Calculated properties

Formula & Symmetry & System & Method & Remark & Result \\
\hline
YMnSiN & P4/nmm & - & r2SCAN & doubtful: it includes the strain energy of another functional's geometry & formation energy from the elements -1.08 eV atom⁻¹ \\
Fe6ZrGe4 & R-3m & (0001) surface, 6.6 Å film & r2SCAN & not the ground state & average nearest-neighbor distance 2.583 angstrom; vertical distance between the film's topmost and bottommost nuclei 5.575 angstrom; closest atom–atom distance 2.543 angstrom \\
Mg3Zn4O7 & C2 & neutral native O interstitial (O_i), supercell size: 28 atoms, reference: pure elements & MACE-MPA-0+D3(BJ) (machine-learned potential) & - & E_form 1.34 eV \\
BaCoNiP2 & - & (100) film, about 8 Å thick & rev-vdW-DF2 & - & E_vac − EF 3.85 eV \\
MgRh6SiAs3 & P-6m2 & neutral vacant As site (VAs), supercell size: 33 atoms, reference: pure elements & PBEsol & - & E_form 2.60 eV \\
LiAgMoO4 & I-4 & (100) surface, 7.6 Å film & r2SCAN+rVV10 & - & VBM depth below vacuum 7.02 eV \\
Cu3Zn & I4/mmm & Cd-for-Zn substitution (CdZn), on 1 of 9 sublattice sites & PBEsol & - & electronic density of states near the Fermi level (within about 0.4 eV) 0.286 states/eV per atom \\
Cu3InO6 & C2/m & - & BLYP & - & electronic density of states near the Fermi level (within about 0.4 eV) 0.654 states/eV per atom \\
LiRhSe2(10-10) surface & P-3m1 & slab thickness = 16.3 Å & LDA & - & E_vac − EF 5.34 eV \\
SrMgGe & Pnma & (001) surface, 8.5 Å film & HISS & - & electron affinity (EA) 2.08 eV \\
HfNbRh6 & P4/mmm & neutral Nb on the Rh site (NbRh) (site 2 of 2), supercell size: 32 atoms, reference: pure elements & r2SCAN+D3(BJ)-ATM & - & E_form 0.87 eV \\
IrRhAl2(110) surface & Fm-3m & slab thickness = 8.4 Å & HSE06 & - & E_vac − EF 4.97 eV \\